Simulation summary

We ran transition-state theory on PBEsol with r2SCAN+rVV10's prefactor on a single adsorbed Cu atom on Cu(111) surface-alloyed with Ga to 25% of the top layer (remark: not checked against measurements; the added element's arrangement is assumed) and found that its per-path rate constant for hopping in the lowest-barrier direction at 25 °C is 1.4e+09 s⁻¹, its per-path rate constant for hopping in the lowest-barrier direction at 100 °C is 6e+09 s⁻¹, its per-path rate constant for hopping in the lowest-barrier direction at 250 °C is 3.1e+10 s⁻¹ and its per-path rate constant for hopping in the lowest-barrier direction at 400 °C is 7.6e+10 s⁻¹. We ran transition-state theory on r2SCAN+rVV10 on a single Co adatom on a single pseudomorphic layer of Mo on Ru(0001) (remark: not checked against measurements; functionals disagree on its spin; the added element's arrangement is assumed) and found that its per-path rate constant for hopping in the lowest-barrier direction at 25 °C is 1.8e+10 s⁻¹, its per-path rate constant for hopping in the lowest-barrier direction at 100 °C is 5.1e+10 s⁻¹ and its per-path rate constant for hopping in the lowest-barrier direction at 250 °C is 1.7e+11 s⁻¹.